Simulation summary

Crystal & Symmetry & System & Method & Remark & Result \\
\hline
amorphous In-Ga oxide (In:Ga = 3:1) & - & O atom (of those within 4 Å) whose 1s level changes most at an O vacancy (charge 0) & r²SCAN with half a core hole & such values missed their lab check; a learned potential made the glass; some sites may ionize in a larger cell; some sites aren't minima in HSE06; some sites include a lasting rearrangement of the glass & change in centroid energy of an atom's O K-edge absorption on introducing the defect, average of 28 sites -0.15 eV; O K-edge XANES centroid shift vs. the same atom without the defect (min of 28 sites) -0.45 eV; shift in the centre of gravity of the O K-edge absorption with respect to the same atom in the absence of the defect, maximum across 28 sites 0.39 eV; site-to-site variation in the centroid shift of the oxygen K-edge absorption spectrum (1σ, 28 sites) 0.18 eV; O K-edge absorption centroid shift relative to the same atom without the defect, averaged over the 10 sites coordinated by 2 In and 1 Ga -0.13 eV; O K-edge absorption centroid shift relative to the same atom without the defect, averaged over the 3 sites coordinated by 2 In and 2 Ga -0.25 eV \\
CoH(PF$_{3}$)$_{4}$* ⟶ CoH(PF$_{3}$)$_{3}$* + PF$_{3}$* on Co/Si-terminated CoSi(100) with a CH$_{3}$ areal density of 5.1 per nm² & - & lateral cell area: 1.56 nm² & harmonic transition-state theory on r²SCAN+rVV10//rev-vdW-DF2 & the same calculation in rev-vdW-DF2 missed its lab check on clean surfaces' barriers; only an estimate, as no saddle converged; the slab's lower magnetic state isn't used; may be too fast, as any rise to the separated fragments isn't counted & log10(reaction probability per collision from the gas) at 300 °C, site blocking by the layer ignored -15.7 \\
amorphous InGaZnO_x (In/Ga/Zn molar ratio 3/1/1) & - & H atom (of a hydroxyl; nearest O at 0.974 and 1.88 Å; its O has In at 2.23 Å (which has 6 O), In at 2.24 Å (6 O), Zn at 2.34 Å (6 O)) at interstitial H (charge +1; as a hydroxyl; nearest metals In at 2.4 Å, Zn at 2.5 Å, Zn at 2.6 Å, In at 2.6 Å and In at 2.6 Å) & LAK on r²SCAN geometries & such values missed their lab check, which had only other elements; a learned potential made the glass & ²H quadrupolar coupling constant (C_Q) 0.267 MHz; electric field gradient asymmetry parameter 0.03 \\
antiparallel stack of one upper MgBr$_{2}$ layer and one lower GaSe layer with the AbbA AcB stacking pattern & - & stacking written from the bottom layer up, anion sites capitalized, lattice mismatch fully accommodated by strain & optB86b-vdW & not checked against measurements & potential step (top vacuum minus bottom vacuum) 50.1 mV \\
(111) face of bare platinum & - & ordered monolayer of the phosphonic acid C18H39O3P (R-PO(OH)2 → RPO3* + H2, R = octadecyl), 5 × 10¹⁴ molecules/cm², 1 per cell & BEEF-vdW on rev-vdW-DF2 geometries & this kind of calculation missed its lab check; such changes were mostly too negative & coating-induced work function change -1.53 eV \\
zinc interstitial near the heterointerface of an amorphous HfO$_{2}$ film on amorphous InGaZn$_{4}$O$_{7}$ & - & 5.9 Å into the amorphous HfO2 from interface 1, bonded to 5 O at charge +2 & TASK & one site in one model; shallow levels aren't counted; includes a wider rearrangement of the stack & stable charge state q for any E$_{F}$ in the a-InGaZn$_{4}$O$_{7}$ gap 2 e \\
A-type La$_{2}$O$_{3}$ & - & N incorporated on the O sublattice, net spin moment: 2 μB for charge +3, 1 μB for charge +2 & HSE & one charge is never the lowest (negative U); from an extrapolated curve; such barriers missed their lab check, and real ones can be far lower & height of the crossing point above the initial-state minimum in the configuration coordinate diagram, electron capture at q = +3 1.36 eV \\
ordered Hf$_{0.5}$Zr$_{0.5}$O$_{2}$ & Pc & Mg incorporated on the Hf sublattice next to Ti incorporated on the Hf sublattice, polar orthorhombic phase, Hf and Zr in alternate (001) planes, charge -1, spin 1/2, about C1 symmetry, nucleus: O with 2 Hf at 2.02 to 2.21 Å and 1 Zr at 2.16 Å, 2.64 Å from the atom with the most spin & HSE & this charge is never the stable one & isotropic ¹⁷O hyperfine constant A$_{iso}$ -11.2 MHz; anisotropic ¹⁷O hyperfine coupling constant b (A∥ = a + 2b) -10.2 MHz; ¹⁷O quadrupole coupling constant 1.79 MHz; asymmetry parameter η 0.64; integrated spin magnetization in the atom's Voronoi volume 0.057 electrons; PAW-sphere s spin population of the atom 0.002 electrons \\